Calculated properties

According to a tunnelling model on r2SCAN (VASP, relaxed, force limit: 0.01), sample 4 of the contact of amorphous Ti0.50(Si,Ge)0.50 on Si0.5Ge0.5 with Ge replaced by P at plane 3, site 4 (3 Ge and 1 Si neighbours) has a log10 of the contact resistivity in Ω cm² of -9.36.
According to PET-MAD (a learned potential), Ga hopping along Si³⁺-Ge(for Si³⁺)-O at a Si(001)/SiO2 interface, model B (entry 1: Si-Si 2.26 Å, Si-O-Si 123°) has an energy change in the hop of -2.77 eV and a migration barrier of 0 eV.
According to PET-MAD (a learned potential), O hopping along O-Si⁴⁺-O in amorphous SiO2, model E (around 31: Si-O-Si 120° and 120°) has an energy change in the hop of 0.268 eV and a migration barrier of 2.00 eV.
According to r2SCAN (our DFT code, free layers: 2, k points: 12, layers: 6), oxygen on Ag(111) at +6.5% strain has a O adsorption energy at 1/4 ML of -0.844 eV and a change in work function at 1/4 ML of 1.1 eV.